First-principles data

Compound; Space group; Case; Method; Remark; Result; experimental value
ordered SnS0.5Se1.5; P3m1, No. 156; (0001) plane strained biaxially by -1.5%; PBE+D3(BJ); -; volume 24.4 Å³/atom; -
Ru4AlGaO8; F-43m; -; PET-OMat-S (machine-learned potential); -; "shear modulus (Hill average) 32.45 GPa; Young's modulus (Hill average) 92.15 GPa; elastic constant C11 300.2 GPa; elastic constant C12 137.0 GPa; elastic constant C44 15.52 GPa; Poisson's ratio (Hill average) 0.420"; -
BaZrGe2Si2; Imm2, No. 44; -; PET-OMAD-S (machine-learned potential); without LO-TO splitting; top optical phonon 428 cm-1; -
ordered Hf0.5Zr0.5O2; P-4m2, No. 115; uniaxial [100] strain of +2%, laterally clamped; vdW-DF2; -; calculated band gap 4.08 eV; -
ordered Ge0.5Si2.5C; Pmm2, No. 25; (001) plane strained biaxially by +1%; GGA-PBE; -; "density of states within about 0.2 eV of the Fermi level 0.060 states/eV per atom; energy relative to the unstrained cell 1.804 meV/atom; mean in-plane stress, positive in tension 2.076 GPa"; -
In5ScN6; P31m, No. 157; -; GGA-PBEsol; doubtful; "mean electronic relative permittivity 7.937; long-wavelength refractive index (mean over directions) 2.817"; -
ordered W0.5Mo0.5O3; P4mm, No. 99; -; MACE-MPA-0 (machine-learned potential); without LO-TO splitting; top optical phonon 964 cm-1; -
gamma-GaSe; R3m; -1% biaxial strain in the (0001) plane; r2SCAN+D3(BJ); -; strain normal to the (0001) plane 0.582 %; -
Fe4PtNi3; C2/m, No. 12; -; EAM (force field); -; lowest optical phonon at the zone centre (negative if imaginary) 89.28 cm⁻¹; -
KBiZr2O6; Pmm2, No. 25; uniaxial strain ε = +3.6% along [010]; PBE0@PBE; -; calculated smallest direct gap 5.370 eV; -
InAlPAs; Pmm2; +2% uniaxial strain along [100]; GGA-PBEsol; -; "longest distance from As to its first shell of neighbours 2.611 Å; mean transverse strain -0.565 %"; -
TaSe2 (tantalum(IV) selenide); -; two-dimensional structure, -1% in-plane biaxial strain; GGA-PBEsol; -; "density of states within about 0.2 eV of the Fermi level 0.803 states/eV per atom; energy relative to the unstrained cell 3.390 meV/atom; mean in-plane stress, positive in tension -1.449 N/m"; -
CuSn2ZnO4; P4mm; at 2 GPa; LDA; -; density of states within about 0.2 eV of the Fermi level 0.223 states/eV per atom; -
ferroelectric lithium metaniobate; -; -; r²SCAN; doubtful; mean electron mass 1.13 m_e; -
ordered InTe0.5S0.5; R-3m, No. 166; -; GGA-PBEsol; -; "density of states within about 0.2 eV of the Fermi level 0.515 states/eV per atom; mean Fermi velocity 6.980 10⁵ m/s"; -
HfZrTi2O8; P422; -4.5% uniaxial strain along [110], other dimensions held; SCAN; doubtful; hole mass (harmonic mean over directions) 1.907 m_e; -
TiMoAl4; Amm2, No. 38; -; GGA-PBE; -; volume 15.7 Å³/atom; -
AgS; F-43m, No. 216; -; GGA-PBE; -; "density 5.033 g/cm³; mean distance to the nearest neighbour 2.466 Å; lattice constant a 5.694 Å; mean distance from the S site to its 4 nearest neighbours 2.466 Å"; -
AgBiSeTe; R3m, No. 160; -; rSCAN; -; hole mass (harmonic mean over directions) 0.288 m_e; -
ScTaSbP; P-6m2, No. 187; ordered, space group P-6m2, 30% unlike pairs; MACE-MPA-0 (machine-learned potential); -; volume 19.7 Å³/atom; -
HgGeO3; R32, No. 155; (0001) plane strained biaxially by -2%; LAK; doubtful: so small a gap may close between the k-points; calculated band gap 0.10 eV; -
thortveitite (scandium pyrosilicate); -; (001) plane strained biaxially by +1%; PET-MAD-S 1.6 (machine-learned potential); -; "energy relative to the unstrained cell 1.685 meV/atom; mean in-plane stress, positive in tension 2.327 GPa"; -
rock-salt MgSe; Fm-3m; -0.75% uniaxial strain along [110]; r²SCAN; -; "energy relative to the unstrained cell 0.418 meV/atom; uniaxial stress, positive in tension -0.877 GPa"; -
ScAlAs2; P3m1, No. 156; -; WC; doubtful; hole mass (harmonic mean over directions) 0.486 m_e; -
Ni2MnIn; Fm-3m, No. 225; (001) plane strained biaxially by -0.8%; GGA-PBE; -; calculated band gap 0.00 eV; -
ordered Ga0.5Al0.5N; P3m1, No. 156; (0001) plane strained biaxially by +1.5%; GGA-PBE; -; "lattice constant a 3.221 Å; lattice constant c 15.29 Å; density 4.523 g/cm³; mean distance to the nearest neighbour 1.936 Å; shortest distance from Al to its first shell of neighbours 1.909 Å; longest distance from Al to its first shell of neighbours 1.943 Å"; -
GdMnSi2; I41/amd, No. 141; -; PBE+U; -; energy of formation -0.55 eV/atom; -
LT-TiPtGe; -; -; LAK; -; calculated smallest direct gap 2.015 eV; -
HfSSe; R3m, No. 160; -; LDA; doubtful: the gap is so narrow that the bands may be crossed or inverted; calculated smallest direct gap 0.873 eV; -
LiTaO3 (lithium metatantalate); Cmcm, No. 63; -; optB88-vdW; without LO-TO splitting; top optical phonon 879 cm-1; -
La2NiO4; Fmmm, No. 69; -; LDA; -; largest spin moment on one atom 1.169 μB; La2NiO4 (phase not stated): ordered moment = 1.68 μB (for Ni, neutron diffraction)
Fe2Pt2PdNi3; Pmm2; -4.5% uniaxial strain along [001]; GGA-PBEsol; -; "longest distance from Ni to its first shell of neighbours 2.643 Å; mean transverse strain 1.821 %"; -